LDA gives Mg$_{8}$S$_{3}$Se$_{5}$ (I4/mmm, no. 139) an alloy formation enthalpy from the Fm-3m parent compounds MgS and MgSe of 19.64 meV/atom.